[r2SCAN meta-GGA] a-InGaZnO4 (low density, 4.75 g/cc), O atom (bonded to 1 Ga and 2 Zn at 1.82 to 1.94 Å), undefected host, quenched structure no. 8 (remark: such values missed their lab check; a learned potential made the glass): ¹⁷O QCC (C_Q) = 3.77 MHz, EFG asymmetry parameter η = 0.57